r2SCAN+U run on AlFeCuO4 in No. 4, calculated at 300 K finished: cubic anharmonicity of the forces at classical thermal amplitudes as a percentage of the harmonic term = 15, four-phonon scattering as a percentage of all scattering of heat-carrying phonons = 9, Wigner coherence term as a percentage of total κL = 9
r2SCAN+U run on TiMnO4 in No. 14, calculated at 600 K finished: cubic anharmonicity of the forces at classical thermal amplitudes as a percentage of the harmonic term = 19, four-phonon scattering as a percentage of all scattering of heat-carrying phonons = 12, Wigner coherence term as a percentage of total κL = 15
r²SCAN run on PdZnSrF6 in No. 149, calculated at 300 K finished: cubic anharmonicity of the forces at classical thermal amplitudes as a percentage of the harmonic term = 26, four-phonon scattering as a percentage of all scattering of heat-carrying phonons = 12, Wigner coherence term as a percentage of total κL = 11
r²SCAN run on B2SeS2 in No. 109, calculated at 300 K finished: cubic anharmonicity of the forces at classical thermal amplitudes as a percentage of the harmonic term = 13, four-phonon scattering as a percentage of all scattering of heat-carrying phonons = 2, Wigner coherence term as a percentage of total κL = 1
r²SCAN run on Ca2GaGeN in P21/m, at 300 K finished: cubic anharmonicity of the forces at classical thermal amplitudes as a percentage of the harmonic term = 18, four-phonon scattering as a percentage of all scattering of heat-carrying phonons = 5, Wigner coherence term as a percentage of total κL = 5
r²SCAN run on germanous oxide (GeO) in No. 19, calculated at 300 K finished: cubic anharmonicity of the forces at classical thermal amplitudes as a percentage of the harmonic term = 18, four-phonon scattering as a percentage of all scattering of heat-carrying phonons = 6, Wigner coherence term as a percentage of total κL = 9
r2SCAN+rVV10 run on antifluorite disodium selenide, calculated at 300 K finished: cubic anharmonicity of the forces at classical thermal amplitudes as a percentage of the harmonic term = 27, four-phonon scattering as a percentage of all scattering of heat-carrying phonons = 14, Wigner coherence term as a percentage of total κL = 3
r2SCAN+rVV10 run on EuRbSiS4 in No. 19, calculated at 600 K finished: cubic anharmonicity of the forces at classical thermal amplitudes as a percentage of the harmonic term = 28, four-phonon scattering as a percentage of all scattering of heat-carrying phonons = 20, Wigner coherence term as a percentage of total κL = 30
r²SCAN run on alpha-Gd2NCl3, calculated at 300 K finished: cubic anharmonicity of the forces at classical thermal amplitudes as a percentage of the harmonic term = 16, four-phonon scattering as a percentage of all scattering of heat-carrying phonons = 10, Wigner coherence term as a percentage of total κL = 16
r2SCAN+U run on AuCoO2 in No. 194, calculated at 300 K finished: cubic anharmonicity of the forces at classical thermal amplitudes as a percentage of the harmonic term = 14, four-phonon scattering as a percentage of all scattering of heat-carrying phonons = 9, Wigner coherence term as a percentage of total κL = 0.00
r2SCAN+rVV10 run on Mg2In2Se4S in P-3m1, at 300 K finished: cubic anharmonicity of the forces at classical thermal amplitudes as a percentage of the harmonic term = 21, four-phonon scattering as a percentage of all scattering of heat-carrying phonons = 17, Wigner coherence term as a percentage of total κL = 6
r2SCAN+U run on FeMg14SrO16 in No. 47, calculated at 300 K finished: cubic anharmonicity of the forces at classical thermal amplitudes as a percentage of the harmonic term = 12, four-phonon scattering as a percentage of all scattering of heat-carrying phonons = 20
r²SCAN run on Yb2Sn2O7 in Fd-3m, at 300 K finished: cubic anharmonicity of the forces at classical thermal amplitudes as a percentage of the harmonic term = 14, four-phonon scattering as a percentage of all scattering of heat-carrying phonons = 7, Wigner coherence term as a percentage of total κL = 11
r²SCAN run on MoO3 in R3c, at 600 K finished: cubic anharmonicity of the forces at classical thermal amplitudes as a percentage of the harmonic term = 20, four-phonon scattering as a percentage of all scattering of heat-carrying phonons = 18, Wigner coherence term as a percentage of total κL = 17
r2SCAN+rVV10 run on AgCuIn2Se4 in I-4, at 300 K finished: cubic anharmonicity of the forces at classical thermal amplitudes as a percentage of the harmonic term = 23, four-phonon scattering as a percentage of all scattering of heat-carrying phonons = 35, Wigner coherence term as a percentage of total κL = 7
r²SCAN run on B2 cobalt monosilicide, calculated at 300 K (remark: These force constants put the top of the spectrum at 397 cm⁻¹, where frozen waves give 421, so the fit is doubtful) finished: cubic anharmonicity of the forces at classical thermal amplitudes as a percentage of the harmonic term = 19, four-phonon scattering as a percentage of all scattering of heat-carrying phonons = 7, Wigner coherence term as a percentage of total κL = 1
r2SCAN+U run on Sr6InCr(BO3)6 in R-3, at 600 K finished: cubic anharmonicity of the forces at classical thermal amplitudes as a percentage of the harmonic term = 19, four-phonon scattering as a percentage of all scattering of heat-carrying phonons = 13, Wigner coherence term as a percentage of total κL = 33
r2SCAN+rVV10 run on ScSbS3 in No. 11, calculated at 600 K finished: cubic anharmonicity of the forces at classical thermal amplitudes as a percentage of the harmonic term = 25, four-phonon scattering as a percentage of all scattering of heat-carrying phonons = 8, Wigner coherence term as a percentage of total κL = 10
r²SCAN run on ZrMgN2 in No. 141, calculated at 300 K finished: cubic anharmonicity of the forces at classical thermal amplitudes as a percentage of the harmonic term = 11, four-phonon scattering as a percentage of all scattering of heat-carrying phonons = 10, Wigner coherence term as a percentage of total κL = 4
r2SCAN+rVV10 run on Ga2CaBa2As4 in No. 12, calculated at 300 K finished: cubic anharmonicity of the forces at classical thermal amplitudes as a percentage of the harmonic term = 21, four-phonon scattering as a percentage of all scattering of heat-carrying phonons = 5, Wigner coherence term as a percentage of total κL = 5
r²SCAN run on copper(I) tetrathiophosphate (Cu3PS4) in No. 121, calculated at 300 K finished: cubic anharmonicity of the forces at classical thermal amplitudes as a percentage of the harmonic term = 22, four-phonon scattering as a percentage of all scattering of heat-carrying phonons = 16, Wigner coherence term as a percentage of total κL = 4
r2SCAN+rVV10 run on AuAgK2Te2 in No. 187, calculated at 300 K finished: cubic anharmonicity of the forces at classical thermal amplitudes as a percentage of the harmonic term = 29, four-phonon scattering as a percentage of all scattering of heat-carrying phonons = 16, Wigner coherence term as a percentage of total κL = 5
r2SCAN+U run on AlGaNiO4 in No. 74, calculated at 300 K finished: cubic anharmonicity of the forces at classical thermal amplitudes as a percentage of the harmonic term = 14, four-phonon scattering as a percentage of all scattering of heat-carrying phonons = 2, Wigner coherence term as a percentage of total κL = 1
r²SCAN run on AuLaOS in No. 67, calculated at 300 K finished: cubic anharmonicity of the forces at classical thermal amplitudes as a percentage of the harmonic term = 19, four-phonon scattering as a percentage of all scattering of heat-carrying phonons = 18, Wigner coherence term as a percentage of total κL = 4